Calculations on CrFe2Ni [P4/mmm, tetragonal] (at 2.5 GPa) with MACE-MPA-0 (machine-learned potential) yield a lowest optical phonon frequency at Γ (imaginary shown as negative) of 120.6 cm^-1.